GGA-PBEsol run on Cu10AlZn3Ga2 (space group Amm2, #38) (remark: doubtful: the cell and its end members may not have kept one structure) finished: energy of mixing from Cu5Zn2Ga and Cu5Al2Ga in the I4/mmm structure = -1.931 meV/atom